Within ωB97X-D3(BJ), the gas-phase oxidative addition RhCp(CO) + HI → RhHCpI(CO) is found to have an I–H distance in the product (broken bond) of 2.84 Å, a Mayer bond order between the formerly bonded I and H atoms in the product of 0.03, a Rh-I distance in the product (new bond) of 2.60 Å, a Mayer bond order (MBO) of the newly formed Rh–I bond in the product of 0.91, a Rh-H distance in the product (new bond) of 1.54 Å and a Mayer bond order (MBO) of the newly formed Rh–H bond in the product of 0.85.
an intermediate of the gas-phase oxidative addition Ni(PF3)3 + HI → NiHI(PF3)3 (singlet, with both the old and the new bonds) was studied in ωB97X-D3(BJ), where its length of the I–H bond that is cleaved in the reaction equals 1.89 Å, its Mayer bond order of the reaction's scissile I–H bond equals 0.44, its r_Ni–I (bond formed during the reaction) equals 2.54 Å, its bond order (Mayer) of the Ni–I bond formed on going from reactants to products equals 0.69, its r_Ni–H (bond formed during the reaction) equals 1.53 Å and its bond order (Mayer) of the Ni–H bond formed on going from reactants to products equals 0.45.
the reactant complex of the gas-phase oxidative addition Ru(CH3)Cp(CO) + HI → RuH(CH3)CpI(CO) (singlet) was studied in ωB97X-D3(BJ), where its length of the I–H bond that is cleaved in the reaction equals 1.62 Å, its Mayer bond order of the reaction's scissile I–H bond equals 0.93, its r_Ru–I (bond formed during the reaction) equals 2.60 Å, its bond order (Mayer) of the Ru–I bond formed on going from reactants to products equals 0.66, its r_Ru–H (bond formed during the reaction) equals 3.37 Å and its bond order (Mayer) of the Ru–H bond formed on going from reactants to products equals 0.03.
the gas-phase Pt(CH2CHCH2)2 + HI → PtH(CH2CHCH2)2I oxidative addition transition state (on the S = 0 spin surface) was studied in ωB97X-D3(BJ), where its I-H distance (breaking bond) equals 1.98 Å, its Mayer bond index of the breaking I···H bond equals 0.44, its forming Pt–I bond length equals 2.84 Å, its Mayer bond order between the bond-forming Pt and I atoms equals 0.43, its forming Pt–H bond length equals 1.64 Å and its Mayer bond order between the bond-forming Pt and H atoms equals 0.49.
the gas-phase oxidative addition MoCp2 + HI → MoHCp2I was studied in ωB97X-D3(BJ), where its I–H distance in the product (broken bond) equals 2.91 Å, its Mayer bond order between the formerly bonded I and H atoms in the product equals 0.00, its Mo-I distance in the product (new bond) equals 2.78 Å, its Mayer bond order (MBO) of the newly formed Mo–I bond in the product equals 0.86, its Mo-H distance in the product (new bond) equals 1.65 Å and its Mayer bond order (MBO) of the newly formed Mo–H bond in the product equals 0.83.